Calculated properties

1. polar orthorhombic HfO2 (space group 29) with cation-site Yb at 6.25% and compensating O vacancies on 1.56% of the O sublattice, stress-free, one quasi-random Hf30Yb2O63 cell, uniform polarization reversal with oxygen crossing the cation planes, through Pbcm: r²SCAN+rVV10 (remark: this method missed its lab check; real films switch at far lower fields) intrinsic coercive field from the path's steepest slope (forward) 18.9 MV/cm, intrinsic coercive field from the path's steepest slope (backward) 17.8 MV/cm
2. polar orthorhombic (Pca21) Hf0.5Zr0.5O2 with Gd on 3.12% of the cation sites and F on 1.56% of the anion sites, stress-free, one quasi-random Zr16Hf15GdO63F cell, uniform polarization reversal with the polar and spacer layers swapping roles: DFT (r2SCAN) (remark: the same calculation in r2SCAN+rVV10 missed its lab check; another path to the same state is lower; real films switch at far lower fields) intrinsic coercive field from the path's steepest slope (forward) 13.0 MV/cm, intrinsic coercive field from the path's steepest slope (backward) 11.0 MV/cm
3. polar orthorhombic Hf0.5Zr0.5O2 (space group 29) with cation-site Mg at 3.12% and compensating O vacancies on 1.56% of the O sublattice, (001) film at -2% biaxial strain, one quasi-random Zr16Hf15MgO63 cell, uniform polarization reversal through the tetragonal structure: r²SCAN+rVV10 (remark: this method missed its lab check; real films switch at far lower fields) intrinsic coercive field from the path's steepest slope (forward) 11.8 MV/cm, intrinsic coercive field from the path's steepest slope (backward) 10.6 MV/cm
4. vacancy-compensated La-doped Pca2₁ ZrO2 (La on 6.25% of cation sites, vacancies on 1.56% of O sites) with the dopants filling adjacent cation planes normal to b in turn, stress-free, Zr30La2O63 cell, uniform polarization reversal with oxygen crossing the cation planes, through Pbcm: DFT (r2SCAN) (remark: the same calculation in r2SCAN+rVV10 missed its lab check; real films switch at far lower fields) intrinsic coercive field from the path's steepest slope (forward) 15.9 MV/cm, intrinsic coercive field from the path's steepest slope (backward) 15.9 MV/cm
5. wurtzite Al0.67Sc0.33N with Zn on 4.17% of the cation sites and Ti on 4.17% of the cation sites, stress-free, one quasi-random Al28Sc16Ti2Zn2N48 cell, uniform polarization reversal through the layered hexagonal structure: DFT (r2SCAN) (remark: the same calculation in r2SCAN+rVV10 missed its lab check; probably an upper bound; real films switch at far lower fields) intrinsic coercive field from the path's steepest slope (forward) 10.5 MV/cm, intrinsic coercive field from the path's steepest slope (backward) 10.0 MV/cm
6. polar o-phase ZrO2 with Ce on 6.25% of cation sites, the dopants occupying neighbouring cation planes one after another, perpendicular to the Pca2_1 c axis, stress-free, Zr30Ce2O64 cell, uniform polarization reversal with the polar and spacer layers swapping roles: DFT (r2SCAN) (remark: the same calculation in r2SCAN+rVV10 missed its lab check; real films switch at far lower fields) intrinsic coercive field from the path's steepest slope (forward) 7.9 MV/cm, intrinsic coercive field from the path's steepest slope (backward) 8.3 MV/cm
7. Hf0.5Zr0.5O2 in the polar orthorhombic Pca2_1 structure with V replacing 12.5% of the cations and 3.12% of the cation sites left empty for charge compensation, stress-free, one quasi-random Zr14Hf13V4O64 cell, uniform polarization reversal with the polar and spacer layers swapping roles: DFT (PBEsol) (remark: the same calculation in r2SCAN+rVV10 missed its lab check; real films switch at far lower fields) intrinsic coercive field from the path's steepest slope (forward) 9.6 MV/cm, intrinsic coercive field from the path's steepest slope (backward) 8.5 MV/cm
8. polar orthorhombic (Pca21) Hf0.5Zr0.5O2, (001) film at +2% biaxial strain, one quasi-random Hf16Zr16O64 cell, uniform polarization reversal with oxygen crossing the cation planes, through Pbcm: r²SCAN+rVV10 (remark: this method missed its lab check; real films switch at far lower fields) intrinsic coercive field from the path's steepest slope (forward) 15.0 MV/cm, intrinsic coercive field from the path's steepest slope (backward) 15.0 MV/cm
9. wurtzite-type AlN with calcium substituted on 4.17% and vanadium on 2.08% of the cation sites, stress-free, one quasi-random Al45Ca2VN48 cell, uniform polarization reversal through the layered hexagonal structure: DFT (PBEsol) (remark: the same calculation in r2SCAN+rVV10 missed its lab check; real films switch at far lower fields) intrinsic coercive field from the path's steepest slope (forward) 24.6 MV/cm, intrinsic coercive field from the path's steepest slope (backward) 24.7 MV/cm
10. polar orthorhombic HfO2 (space group 29) with cation-site Sr at 3.12% and compensating O vacancies on 1.56% of the O sublattice, (111) film at -2% biaxial strain, one quasi-random Hf31SrO63 cell, uniform polarization reversal with oxygen crossing the cation planes, through Pbcm: DFT (PBEsol) (remark: the same calculation in r2SCAN+rVV10 missed its lab check; real films switch at far lower fields) intrinsic coercive field from the path's steepest slope (forward) 18.6 MV/cm, intrinsic coercive field from the path's steepest slope (backward) 21.5 MV/cm
11. Pca2_1 ZrO2:(Y,Ce) with 6.25% Y and 3.12% Ce on the cation sublattice and 1.56% charge-compensating V_O on the O sublattice, stress-free, one quasi-random Zr29Y2CeO63 cell, uniform polarization reversal with the polar and spacer layers swapping roles: DFT (r2SCAN) (remark: the same calculation in r2SCAN+rVV10 missed its lab check; real films switch at far lower fields) intrinsic coercive field from the path's steepest slope (forward) 6.9 MV/cm, intrinsic coercive field from the path's steepest slope (backward) 4.9 MV/cm
12. Pca2_1 Hf0.5Zr0.5O2:(Gd,Ti) with 12.5% Gd and 6.25% Ti on the cation sublattice and 3.12% charge-compensating V_O on the O sublattice, stress-free, one quasi-random Hf13Zr13Gd4Ti2O62 cell, uniform polarization reversal with oxygen crossing the cation planes, through Pbcm: r²SCAN+rVV10 (remark: this method missed its lab check; the polar phase is strongly distorted; real films switch at far lower fields) intrinsic coercive field from the path's steepest slope (forward) 15.9 MV/cm, intrinsic coercive field from the path's steepest slope (backward) 22.1 MV/cm
13. Zn-substituted wurtzite Al0.75Sc0.25N, 6.25% on cation sites, with 2.08% of N sites vacant to compensate, stress-free, one quasi-random Al33Sc12Zn3N47 cell, uniform polarization reversal through the layered hexagonal structure: DFT (r2SCAN) (remark: the same calculation in r2SCAN+rVV10 missed its lab check; real films switch at far lower fields) intrinsic coercive field from the path's steepest slope (forward) 18.6 MV/cm, intrinsic coercive field from the path's steepest slope (backward) 17.8 MV/cm
14. polar orthorhombic (Pca21) HfO2 with Sc on 3.12% of the cation sites and F on 1.56% of the anion sites, stress-free, one quasi-random Hf31ScO63F cell, uniform polarization reversal with oxygen crossing the cation planes, through Pbcm: DFT (PBEsol) (remark: the same calculation in r2SCAN+rVV10 missed its lab check; real films switch at far lower fields) intrinsic coercive field from the path's steepest slope (forward) 17.5 MV/cm, intrinsic coercive field from the path's steepest slope (backward) 17.6 MV/cm
15. polar orthorhombic ZrO2 (space group 29) with cation-site Mg at 3.12% and compensating O vacancies on 1.56% of the O sublattice, (111) film at +1% biaxial strain, one quasi-random Zr31MgO63 cell, uniform polarization reversal with oxygen crossing the cation planes, through Pbcm: r²SCAN+rVV10 (remark: this method missed its lab check; real films switch at far lower fields) intrinsic coercive field from the path's steepest slope (forward) 14.6 MV/cm, intrinsic coercive field from the path's steepest slope (backward) 13.7 MV/cm
16. cation-codoped polar orthorhombic ZrO2 containing Sc (6.25% of cation sites) and Nb (6.25% of cation sites), stress-free, one quasi-random Zr28Sc2Nb2O64 cell, uniform polarization reversal through the tetragonal structure: r²SCAN+rVV10 (remark: this method missed its lab check; real films switch at far lower fields) intrinsic coercive field from the path's steepest slope (forward) 9.9 MV/cm, intrinsic coercive field from the path's steepest slope (backward) 10.3 MV/cm
17. polar o-Hf0.5Zr0.5O2 with 6.25% of the cations replaced by Ge, (001) film at -2% biaxial strain, one quasi-random Hf15Zr15Ge2O64 cell, uniform polarization reversal with oxygen crossing the cation planes, through Pbcm: DFT (PBEsol) (remark: the same calculation in r2SCAN+rVV10 missed its lab check; real films switch at far lower fields) intrinsic coercive field from the path's steepest slope (forward) 13.7 MV/cm, intrinsic coercive field from the path's steepest slope (backward) 14.2 MV/cm
18. cation-codoped polar orthorhombic ZrO2 containing Gd (3.12% of cation sites) and Nb (3.12% of cation sites), stress-free, one quasi-random Zr30GdNbO64 cell, uniform polarization reversal with the polar and spacer layers swapping roles: r²SCAN+rVV10 (remark: this method missed its lab check; another path to the same state is lower; real films switch at far lower fields) intrinsic coercive field from the path's steepest slope (forward) 14.2 MV/cm, intrinsic coercive field from the path's steepest slope (backward) 12.9 MV/cm
19. wurtzite AlN with Mg on 4.17% of the cation sites and Sn on 4.17% of the cation sites, stress-free, one quasi-random Al44Mg2Sn2N48 cell, uniform polarization reversal through the layered hexagonal structure: DFT (r2SCAN) (remark: the same calculation in r2SCAN+rVV10 missed its lab check; real films switch at far lower fields) intrinsic coercive field from the path's steepest slope (forward) 30.9 MV/cm, intrinsic coercive field from the path's steepest slope (backward) 30.8 MV/cm
20. wurtzite-type GaN with calcium substituted on 8.33% and zirconium on 8.33% of the cation sites, stress-free, one quasi-random Ga40Ca4Zr4N48 cell, uniform polarization reversal through the layered hexagonal structure: r²SCAN+rVV10 (remark: this method missed its lab check; real films switch at far lower fields) intrinsic coercive field from the path's steepest slope (forward) 31.4 MV/cm, intrinsic coercive field from the path's steepest slope (backward) 28.3 MV/cm
21. cation-codoped polar orthorhombic ZrO2 containing Sc (12.5% of cation sites) and Nb (12.5% of cation sites), stress-free, one quasi-random Zr24Sc4Nb4O64 cell, uniform polarization reversal with the polar and spacer layers swapping roles: DFT (r2SCAN) (remark: the same calculation in r2SCAN+rVV10 missed its lab check; another path to the same state is lower; real films switch at far lower fields) intrinsic coercive field from the path's steepest slope (forward) 9.9 MV/cm, intrinsic coercive field from the path's steepest slope (backward) 9.7 MV/cm
22. polar orthorhombic (Pca21) Hf0.5Zr0.5O2 with Gd on 6.25% of the cation sites and compensating vacancies on 1.56% of the O sites, (001) film at 0% biaxial strain, one quasi-random Hf15Zr15Gd2O63 cell, uniform polarization reversal through the tetragonal structure: DFT (LDA) (remark: the same calculation in r2SCAN+rVV10 missed its lab check; real films switch at far lower fields) intrinsic coercive field from the path's steepest slope (forward) 9.8 MV/cm, intrinsic coercive field from the path's steepest slope (backward) 6.5 MV/cm
23. wurtzite Al0.67Sc0.33N with La on 8.33% of the cation sites, (0001) film at +1% biaxial strain, one quasi-random Al28Sc16La4N48 cell, uniform polarization reversal through the layered hexagonal structure: r²SCAN+rVV10 (remark: this method missed its lab check; real films switch at far lower fields) intrinsic coercive field from the path's steepest slope (forward) 22.8 MV/cm, intrinsic coercive field from the path's steepest slope (backward) 23.5 MV/cm
24. wurtzite Al0.67Sc0.33N with 8.33% B on the cation sublattice, (0001) film at -1% biaxial strain, one quasi-random Al28Sc16B4N48 cell, uniform polarization reversal through the layered hexagonal structure: DFT (LDA) (remark: the same calculation in r2SCAN+rVV10 missed its lab check; real films switch at far lower fields) intrinsic coercive field from the path's steepest slope (forward) 19.0 MV/cm, intrinsic coercive field from the path's steepest slope (backward) 33.1 MV/cm
25. wurtzite-type AlN with calcium substituted on 12.5% and titanium on 12.5% of the cation sites, stress-free, one quasi-random Al36Ca6Ti6N48 cell, uniform polarization reversal through the layered hexagonal structure: DFT (r2SCAN) (remark: the same calculation in r2SCAN+rVV10 missed its lab check; real films switch at far lower fields) intrinsic coercive field from the path's steepest slope (forward) 23.9 MV/cm, intrinsic coercive field from the path's steepest slope (backward) 21.5 MV/cm
26. polar orthorhombic Hf0.5Zr0.5O2 (space group 29) with cation-site Ca at 9.38% and compensating O vacancies on 4.69% of the O sublattice, stress-free, one quasi-random Zr15Hf14Ca3O61 cell, uniform polarization reversal with oxygen crossing the cation planes, through Pbcm: DFT (r2SCAN) (remark: the same calculation in r2SCAN+rVV10 missed its lab check; a more distorted form of the stress-free polar phase is lower; real films switch at far lower fields) intrinsic coercive field from the path's steepest slope (forward) 23.8 MV/cm, intrinsic coercive field from the path's steepest slope (backward) 19.2 MV/cm
27. Mg-substituted wurtzite GaN, 6.25% on cation sites, with 2.08% of N sites vacant to compensate, stress-free, one quasi-random Ga45Mg3N47 cell, uniform polarization reversal through the layered hexagonal structure: DFT (r2SCAN) (remark: the same calculation in r2SCAN+rVV10 missed its lab check; real films switch at far lower fields) intrinsic coercive field from the path's steepest slope (forward) 41.5 MV/cm, intrinsic coercive field from the path's steepest slope (backward) 42.9 MV/cm
28. polar orthorhombic Hf0.5Zr0.5O2 (space group 29) with cation-site Sm at 6.25% and compensating O vacancies on 1.56% of the O sublattice, stress-free, one quasi-random Hf15Zr15Sm2O63 cell, uniform polarization reversal through the tetragonal structure: DFT (r2SCAN) (remark: the same calculation in r2SCAN+rVV10 missed its lab check; the tetragonal structure is distorted; real films switch at far lower fields) intrinsic coercive field from the path's steepest slope (forward) 11.9 MV/cm, intrinsic coercive field from the path's steepest slope (backward) 7.5 MV/cm
29. wurtzite Al0.75Sc0.25N with 16.7% La on the cation sublattice, (0001) film at -2% biaxial strain, one quasi-random Al28Sc12La8N48 cell, uniform polarization reversal through the layered hexagonal structure: DFT (PBEsol) (remark: the same calculation in r2SCAN+rVV10 missed its lab check; real films switch at far lower fields) intrinsic coercive field from the path's steepest slope (forward) 32.6 MV/cm, intrinsic coercive field from the path's steepest slope (backward) 37.4 MV/cm
30. Pca2_1 HfO2:(Y,Si) with 6.25% Y and 3.12% Si on the cation sublattice and 1.56% charge-compensating V_O on the O sublattice, stress-free, one quasi-random Hf29Y2SiO63 cell, uniform polarization reversal with the polar and spacer layers swapping roles: r²SCAN+rVV10 (remark: this method missed its lab check; includes an atom's hop to another site; another path to the same state is lower; real films switch at far lower fields) intrinsic coercive field from the path's steepest slope (forward) 17.2 MV/cm, intrinsic coercive field from the path's steepest slope (backward) 12.3 MV/cm
31. wurtzite GaN with 16.7% B on the cation sublattice, (0001) film at +3% biaxial strain, one quasi-random Ga40B8N48 cell, uniform polarization reversal through the layered hexagonal structure: DFT (PBEsol) (remark: the same calculation in r2SCAN+rVV10 missed its lab check; real films switch at far lower fields) intrinsic coercive field from the path's steepest slope (forward) 35.0 MV/cm, intrinsic coercive field from the path's steepest slope (backward) 35.2 MV/cm
32. polar orthorhombic (Pca21) ZrO2 with Yb on 6.25% of the cation sites and compensating vacancies on 1.56% of the O sites, stress-free, one quasi-random Zr30Yb2O63 cell, uniform polarization reversal through the tetragonal structure: DFT (LDA) (remark: the same calculation in r2SCAN+rVV10 missed its lab check; real films switch at far lower fields) intrinsic coercive field from the path's steepest slope (forward) 8.7 MV/cm, intrinsic coercive field from the path's steepest slope (backward) 8.3 MV/cm